First-principles data

optB88-vdW//rev-vdW-DF2 predicts that decomposition of adsorbed CNH2 to adsorbed NH2 and adsorbed atomic carbon on the Ru(10-15) surface (remark: not checked against measurements) has an energy change of the surface reaction, each species adsorbed on its own of -0.61 eV.

rev-vdW-DF2 gives the bond scission of adsorbed CHNH that gives CH* and NH* on the Si-terminated (110) surface of Mo3Si (remark: not checked against measurements) an energy change of the surface reaction, each species adsorbed on its own of -0.34 eV.